Simulation summary

1. NbTaO₅ in P2/m, -2.4% biaxial strain in the (001) plane: PBEsol (remark: doubtful) harmonic mean of the directional hole effective masses 3.980 m_0
2. MnS in I4̄m2: LDA (remark: doubtful: the gap is so narrow that the bands may be inverted) harmonic mean of the directional hole effective masses 0.713 m_0
3. Ga₄TeSe₂S in P3m1: PBE+D3(BJ) harmonic mean of the directional hole effective masses 0.283 m_0
4. AlIn₅As₆ in P4̄m2, at 6 GPa: PBEsol harmonic mean of the directional hole effective masses 0.071 m_0
5. CuK₂As in Cmcm, at 4.5 GPa: PBE (remark: doubtful) harmonic mean of the directional hole effective masses 2.557 m_0
6. Ti₂HfSr₃O₉ in P4/mmm, at 8 GPa: PBE (remark: doubtful) harmonic mean of the directional hole effective masses 1.285 m_0
7. GaSc₂YN₄ in I4/mmm: PBE harmonic mean of the directional hole effective masses 0.415 m_0
8. Ti₂CaBaO₆ in Fm3̄m, +1.5% biaxial strain in the (111) plane: optB88-vdW (remark: doubtful: the result may have an error that comes from the set-up or the analysis) harmonic mean of the directional hole effective masses 1.228 m_0
9. InNbO4 in Cmmm: mBJ harmonic mean of the directional hole effective masses 2.241 m_0
10. TaScO₄ in P4̄m2: MS2 harmonic mean of the directional hole effective masses 1.221 m_0
11. GaAl2N3 in Cm, -1.2% uniaxial strain along [100]: PBE harmonic mean of the directional hole effective masses 0.635 m_0, strain energy E_s 1.474 meV per atom, uniaxial tensile stress (negative in compression) -3.477 GPa
12. zincblende SiGe, +2% uniaxial strain along [111]: GFN1-xTB (tight binding) harmonic mean of the directional hole effective masses 0.212 m_0, strain energy E_s 3.292 meV per atom, uniaxial tensile stress (negative in compression) 2.318 GPa
13. Ga₂PAs in P3m1: r²SCAN harmonic mean of the directional hole effective masses 0.235 m_0
14. ScBiO₃ in R3c, -1% biaxial strain in the (0001) plane: PBE (remark: doubtful) harmonic mean of the directional hole effective masses 2.241 m_0
15. AgLiN₂O₄ in Cm: PBE+D3(BJ) (remark: doubtful) harmonic mean of the directional hole effective masses 2.391 m_0
16. Ga₂InScO₆ in R3: WC (remark: doubtful) harmonic mean of the directional hole effective masses 2.005 m_0